First-principles data

PET-MAD-S 1.6 (machine-learned potential) predicts that Mg2Pb3GeSn2S8 (C2/m) has an energy of formation of -0.75 eV/atom. LDA gives NbSnTiS6 (P-31c) (remark: doubtful: it includes the strain energy of another functional's geometry) an energy of formation of -0.98 eV/atom.